Calculated properties

reaction Mo(N(CH3)2)4(g) + 4 HI(g) → Mo(s) + 2 CH3NCH2(g) + 4 CH3I(g) + 2 NH3(g) by ωB97M(2) with measured sublimation enthalpies (remark: the same calculation in ωB97M-V missed its lab check) => ΔH_rxn(298 K) -0.84 eV